Calculated properties

InGaTe<sub>2</sub> (No. 123) | LDA | formation energy: -0.24 eV per atom
CuAu-ordered AgInSe<sub>2</sub> | SevenNet-l3i5 (machine-learned potential) | shear modulus (Hill average): 13.18 GPa | Young's modulus (Hill average): 35.97 GPa | elastic constant C11: 69.40 GPa | elastic constant C12: 26.80 GPa | elastic constant C13: 37.93 GPa | elastic constant C33: 55.20 GPa